compound & symmetry & theory & remark & formation energy from the elements [eV per atom] \\
\hline
CaCoNiSi$_2$ & I-4, No. 82 & PBEsol & - & -0.68 \\
CdCu$_2$La$_2$Zn & P-3m1, No. 164 & r²SCAN & - & -0.25 \\
CGe$_3$Si & Imm2, No. 44 & PBEsol & - & 0.36 \\
BrCl$_5$Cs$_2$KMo & I4mm, No. 107 & PBEsol & - & -1.58 \\
N$_2$NaV & Fd-3m, No. 227 & RPA@r²SCAN & - & -0.38 \\
Zn2SnTe3 & P-3m1 & MACE-MPA-0 (machine-learned potential) & - & -0.23 \\
Al$_2$Ir$_2$MnNiZr$_2$ & P-4m2, No. 115 & BLYP & doubtful: it includes the strain energy of another functional's geometry & -0.72 \\
Al$_2$MgSiZn & I4mm, No. 107 & PET-OMAD-S (machine-learned potential) & - & -0.01 \\
D0a MoNi$_3$ & - & LDA & doubtful: it includes the strain energy of another functional's geometry & -0.14 \\
Sr3TiPbO7 & I4mm & LDA & doubtful: it includes the strain energy of another functional's geometry & -2.82 \\
Co$_4$Ir$_2$MoW & Amm2, No. 38 & PET-OMat-S (machine-learned potential) & - & -0.17 \\
calcium scandium oxide & Fd-3m, No. 227 & HSE06 & - & -3.55 \\